DFT results

## GeO$_{2}$ (space group Ibam), under 6 GPa pressure
HSE06+D3 results
remark: without LO-TO splitting
maximum zone-center phonon frequency (no LO-TO splitting): 843 cm⁻¹
experiment: GeO2 (rutile, P42/mnm) at ambient pressure: highest zone-centre phonon 870 cm⁻¹ (single crystal, B2g, Raman)

## Na$_{2}$YCuI$_{5}$Br (space group P1)
r2SCAN meta-GGA results
remark: without LO-TO splitting
maximum zone-center phonon frequency (no LO-TO splitting): 192 cm⁻¹

## Ti$_{2}$N$_{2}$S (space group I4/mmm)
PET-OMAD-S (machine-learned potential) results
remark: without LO-TO splitting
maximum zone-center phonon frequency (no LO-TO splitting): 640 cm⁻¹

## Rb2CuAuC4 (space group Pmmm), at 1 GPa
HSE06 hybrid DFT results
remark: without LO-TO splitting
maximum zone-center phonon frequency (no LO-TO splitting): 2094 cm⁻¹

## K$_{3}$ZnF$_{6}$ (space group P$\bar{1}$), +3% equibiaxial strain in (001), other strain components zero
DFT (PBEsol) results
remark: without LO-TO splitting
maximum zone-center phonon frequency (no LO-TO splitting): 417 cm⁻¹

## Co$_{4}$N (space group Pm$\bar{3}$m), +1.6% (001) biaxial strain
SevenNet-l3i5 (machine-learned potential) results
remark: without LO-TO splitting
maximum zone-center phonon frequency (no LO-TO splitting): 449 cm⁻¹

## Zr4Hf3TiGe4 (space group I-42m), on the lattice of Zr4TiNb3Ge4
PET-MAD-S 1.6 (machine-learned potential) results
remark: without LO-TO splitting
maximum zone-center phonon frequency (no LO-TO splitting): 293 cm⁻¹

## ZrRh$_{2}$Li (space group P4/mmm)
MACE-MPA-0 (machine-learned potential) results
remark: without LO-TO splitting
maximum zone-center phonon frequency (no LO-TO splitting): 414 cm⁻¹

## SrNiAuZn (space group R3m)
r2SCAN meta-GGA results
remark: without LO-TO splitting
maximum zone-center phonon frequency (no LO-TO splitting): 213 cm⁻¹

## Si3C2 (space group Cm)
PET-OMAD-S (machine-learned potential) results
remark: without LO-TO splitting
maximum zone-center phonon frequency (no LO-TO splitting): 975 cm⁻¹

## CdCu2Zn4 (space group I4/mmm)
DFT (PBEsol) results
remark: without LO-TO splitting
maximum zone-center phonon frequency (no LO-TO splitting): 263 cm⁻¹

## Sc$_{3}$Y$_{2}$GaN$_{6}$ (space group P3m1), same cell size and shape as Sc$_{3}$In$_{2}$GaN$_{6}$
r2SCAN meta-GGA results
remark: without LO-TO splitting
maximum zone-center phonon frequency (no LO-TO splitting): 714 cm⁻¹

## Pt$_{2}$AuZn$_{3}$ (space group P4/mmm), under 3 GPa pressure
HISS results
remark: without LO-TO splitting
maximum zone-center phonon frequency (no LO-TO splitting): 222 cm⁻¹

## BTeF (space group R3m)
r2SCAN+D3(BJ) results
remark: without LO-TO splitting
maximum zone-center phonon frequency (no LO-TO splitting): 1161 cm⁻¹

## GaInAsBi (space group P3m1), same cell size and shape as GaInAsSb
DFT (PBEsol) results
remark: without LO-TO splitting
maximum zone-center phonon frequency (no LO-TO splitting): 254 cm⁻¹

## VRh$_{3}$ (space group Pm$\bar{3}$m), +0.75% uniaxial deformation along [111]
HSE12 results
remark: without LO-TO splitting
maximum zone-center phonon frequency (no LO-TO splitting): 257 cm⁻¹